First-principles data

Formula	Symmetry	Method	Remark	Result	measured
TlCuBrI	P3m1, #156	r2SCAN	-	lowest optical phonon frequency at Γ (imaginary shown as negative) 18.82 cm⁻¹	-
LaLuGeN₂O₂	P3m1, #156	PBEsol	-	lowest optical phonon frequency at Γ (imaginary shown as negative) 84.30 cm⁻¹	-
CsRbAgBi	Amm2, #38	PBEsol	-	lowest optical phonon frequency at Γ (imaginary shown as negative) 24.36 cm⁻¹	-
Nb2Fe3	I4/mmm	PET-OMat-S (machine-learned potential)	-	lowest optical phonon frequency at Γ (imaginary shown as negative) 106.3 cm⁻¹	-
Cu₉AuSn₂	P4/mmm, #123	PBEsol	-	lowest optical phonon frequency at Γ (imaginary shown as negative) 64.13 cm⁻¹	-
CuNiPt6	I4/mmm	EAM (force field)	-	lowest optical phonon frequency at Γ (imaginary shown as negative) 78.06 cm⁻¹	-
Mg₂GeSiP₄	I4̄, #82	PET-OMat-S (machine-learned potential)	-	lowest optical phonon frequency at Γ (imaginary shown as negative) 113.9 cm⁻¹	-
Fe3TlCd2	P4/mmm	LDA	-	lowest optical phonon frequency at Γ (imaginary shown as negative) 58.40 cm⁻¹	-
FeNiAg₂	P4mm, #99	PET-OMat-S (machine-learned potential)	-	lowest optical phonon frequency at Γ (imaginary shown as negative) 83.34 cm⁻¹	-
Ni₅AuIn₉	P31m, #157	PBEsol	-	lowest optical phonon frequency at Γ (imaginary shown as negative) 47.53 cm⁻¹	-
orthorhombic KAlO₂	-	r2SCAN	-	lowest optical phonon frequency at Γ (imaginary shown as negative) 22.07 cm⁻¹; direction-averaged optical dielectric constant 2.589; polarization-averaged long-wavelength refractive index 1.609	refractive index = 1.603 (at 589 nm)
InAlB2N4	P3m1	PBEsol	-	lowest optical phonon frequency at Γ (imaginary shown as negative) 80.37 cm⁻¹; strong-absorption onset (α = 10 μm⁻¹) 3.192 eV; power reflection coefficient at 589 nm 19.93 %; real part of the complex refractive index at 589 nm 2.607; absorption index k at 589 nm 0.117; real part of the complex refractive index at 193 nm 2.635	-
Mo2TaV3C4	P-3m1	MACE-MPA-0 (machine-learned potential)	-	lowest optical phonon frequency at Γ (imaginary shown as negative) -81.91 cm⁻¹	-
CsSr2BiO5	Immm	SevenNet-l3i5 (machine-learned potential)	-	lowest optical phonon frequency at Γ (imaginary shown as negative) 58.80 cm⁻¹	-
Mn₄GaAl	Cmmm, #65	SevenNet-l3i5 (machine-learned potential)	doubtful: it relaxed to a cell whose proportions differ from the given one's by over 8%	lowest optical phonon frequency at Γ (imaginary shown as negative) 99.02 cm⁻¹	-
Mn₄SnC₂As	P6̄m2, #187	PET-OMat-S (machine-learned potential)	not the ground state	lowest optical phonon frequency at Γ (imaginary shown as negative) 71.22 cm⁻¹	-